bare anatase TiO2(101), ordered monolayer of the carboxylic acid C13H23F3O2 (R-COOH → RCOO* + H*, R = 12,12,12-trifluorododecyl, H* on a surface anion), 3.88 molecules per nm², 3 per cell | r2SCAN+rVV10 on rev-vdW-DF2 geometries (remark: not checked against measurements; protons moved, so the layer isn't quite the equation's product) | grafting energy per molecule from the vapour onto the ungrafted surface (favourable when negative): -2.41 eV
aqueous-phase Si–N bond scission by HF + H₃O⁺ in the SiCN model cluster Si(NH₂)₃-N(CH₃)SiH₃, 3 extra explicit H2O, [preassociated etchant] = 1 M, associative alternative to the lowest-energy path found | LC-ωPBE-D3(BJ)/SMD//B3LYP-D4 (remark: this method missed its lab check; rough, as a constrained structure stands in for a saddle; ωB97M-V's Si-N barriers are far below those from measured etch rates) | activation free energy at 25 °C (largest rise from the reactants or any earlier minimum): 57.2 kJ mol⁻¹
(0001) face of hexagonal-phase La₂O₃ after hydroxylation, with OH at an areal density of 10.0 nm⁻², N atom (in C4H12N2Ti; bonded to 2 C and Ti; accepting an H bond from O; one of 2 alike) of the adsorbed product of the step O-H* + O-Ti(NMe2)3* → (O)2Ti(NMe2)2* + HNMe2 (earlier: Ti(NMe2)4 binds at O-H and loses NMe2 as HNMe2), surface coverage 0.83 nm⁻² | r2SCAN on r2SCAN+rVV10 geometries (remark: one of several forms of this termination; the surface is metastable, as it has a lower form; the product may have lower forms; a little less sure, as it converged slowly) | Bader charge of N with the core hole (hole charge included): -1.21 e | Bader electrons gained by the adsorbate upon core-hole creation (overestimates the charge transfer): 0.23
BAs [F4̄3m], pure shear stress on the (001) plane in the [110] direction | RPBE | true shear stress τ at γ = 1.4%: 1.98 GPa | true shear stress τ at γ = 3.5%: 4.91 GPa | true shear stress τ at γ = 7%: 9.69 GPa | true shear stress τ at γ = 10.5%: 14.2 GPa | true shear stress τ at γ = 14%: 18.2 GPa | true shear stress τ at γ = 17.5%: 21.7 GPa
Ir(111) with a (2×2) O adlayer at quarter-monolayer coverage in fcc hollows, band of the C-C stretch of CH bonded to two C and Ru (mixed with the bend of CH bonded to two C and Ru; the higher in wavenumber of 2 such; 2 modes per cell) at the reacting site after the step RuCp2 → Ru(C5H5)* + C5H5*, 1.0 nm² per periodic cell | rev-vdW-DF2 (remark: the product may have lower forms) | mean bond length ⟨r⟩ of the stretching bonds: 1.434 Å
short-circuited W(110)/wurtzite AlN(0001)/W(110) capacitor, 8 cation planes thick, bcc W strained to fit the film, abrupt single-domain model, polarized from bottom to top, with one N vacancy in the layer of cation plane 2 from the bottom, one per 42 Å², neutral cell, planes counted from the interface that the polarization points away from | r2SCAN+rVV10 (remark: not checked against measurements) | ΔE_band relative to E_F at cation plane no. 1 (defective − defect-free): -0.03 eV | ΔE_band relative to E_F at cation plane no. 2 (defective − defect-free): -0.57 eV | ΔE_band relative to E_F at cation plane no. 3 (defective − defect-free): -0.27 eV | ΔE_band relative to E_F at cation plane no. 4 (defective − defect-free): -0.21 eV | ΔE_band relative to E_F at cation plane no. 5 (defective − defect-free): -0.17 eV | ΔE_band relative to E_F at cation plane no. 6 (defective − defect-free): -0.12 eV
bare AlN(101̄0) surface, Ru atom (bonded to 9 C, and to Al of the surface) of intact adsorbed Ru(EtCp)2, surface coverage 0.59 nm⁻² | HSE06 ΔSCF on r2SCAN+rVV10 geometries (remark: its lab check passed, but had no case like this; partly dissociated, with a bond stretched by over 18%; its calibration, in a metal, may not carry over; less sure for a transition metal in a compound) | E_B(Ru 3d5/2) (adsorbate-free surface E_vac = 0, calibrated to one experimental line): 284.95 eV
decomposition of SiFCH₃* into SiCH₃* and F* over Ni/Si-terminated NiSi(010) (lattice constants ordered b < a < c) | rev-vdW-DF2 | length of the breaking Si-F bond in the transition state: 1.72 Å | magnitude of the imaginary frequency at the transition state in the rigid-slab approximation: 61 cm-1 | net charge on the adsorbate at the saddle point (Bader partitioning): 0.05 e | ZPE correction to the forward barrier: -0.01 eV
In-Ga-Zn oxide (amorphous, 2:1:3 metal atomic ratio), O atom (bonded to 1 Ga and 2 Zn; 2.59 Å from the defect) at interstitial H (charge -1; as a hydroxyl; nearest metals In at 2.5 Å, In at 2.5 Å, Zn at 2.9 Å, In at 2.9 Å and Zn at 3.0 Å) | LAK on r2SCAN geometries (remark: such values missed their lab check; a learned potential made the glass; metals trap two of the electrons, and in HSE06 such forms are almost never as stable as charge +1; includes a lasting rearrangement of the glass) | ¹⁷O quadrupole coupling constant (C_Q): 3.91 MHz
OsAl [Pm3̄m], Si at the Al position (Si_{Al}) | optB86b-vdW on r2SCAN geometries (remark: not checked against measurements) | dissolution energy of Si with elemental bulk Si and Al as reference states: -0.20 eV
α-cristobalite SiO₂(101) slab bearing 4.9 single silanols (≡Si-OH) per square nanometer of surface, band of the C-C stretch of CH bonded to two C and Ru (the lower in wavenumber of 2 such; one mode per cell) at the reacting site before the step O-Ru(C5H5)(CO)2* + H2O → O-Ru(OH)(CO)2* + CpH (earlier: RuCpEt(CO)2 binds at O-H and loses Et as C2H6), 1.6 nm² per periodic cell | r2SCAN+rVV10 (remark: not checked against measurements) | surface-normal component of the infrared intensity per cell: 0.9 km/mol
baddeleyite-type HfO₂, pair made of C at the O position and W at the Hf position (C_{O}–W_{Hf}), energetically preferred configuration in each charge state | r2SCAN (remark: the supercell may bias an open shell's anisotropy; not checked against measurements) | change in formation energy per unit tensile biaxial strain in the (001) plane for charge state -2 with the Fermi level at the valence band maximum: -95 meV/% | slope of defect formation energy vs. tensile strain, uniaxial stress along [100], charge -2, Fermi level at the valence band edge: -123 meV/%
SiCl₃F(ads) on the mixed Si–Ti termination of C54-TiSi₂(131) (unit cell edges a < b < c) | detailed balance with unit sticking on optB88-vdW//rev-vdW-DF2 (remark: the same calculation in rev-vdW-DF2 missed its lab check on binding energies) | base-10 logarithm of the desorption rate constant in s⁻¹ at 200 °C: 8.0 | base-10 logarithm of the desorption rate constant in s⁻¹ at 300 °C: 9.4 | base-10 logarithm of the desorption rate constant in s⁻¹ at 400 °C: 10.3
(Y, F) co-substituted perovskite SrZrO₃ (1 Y on Zr sites and 1 F on O sites per 8 formula units), stress-free P1 cell, most stable ordering found, pseudocubic frame with a ≤ b ≤ c | PBEsol (remark: not checked against measurements; the cell is polar, so this may be a frozen ferroelectric's response; includes local shifts around the defects) | ionic dipole moment per unit volume from formal charges: 1.4 μC/cm2
amorphous Ga₂O₃ (a-Ga₂O₃), O atom (bonded to 3 Ga; 3.96 Å from the defect) at an O vacancy holding one H (charge +1; as H on metal; the missing O was bonded to 3 Ga; nearest metals Ga at 1.7 Å, Ga at 1.9 Å, Ga at 2.8 Å, Ga at 2.9 Å and Ga at 3.2 Å) | HSE06 on r2SCAN geometries (remark: such values missed their lab check; a learned potential made the glass) | ¹⁷O quadrupole coupling constant (C_Q): 7.59 MHz
a Si vacancy near the interface of ZrO2/SiO2 on Si(001), 1.7 Å into the Si from interface 1, the upper (001) face of Si against SiO2, at a site bonded to 4 Si, Fermi level at the VBM of Si, against Si | HSE06 (remark: one site in one model; includes a wider rearrangement of the stack; not checked against measurements) | formation energy for a defect charge of 0: 3.51 eV | formation energy for a defect charge of -1: 4.16 eV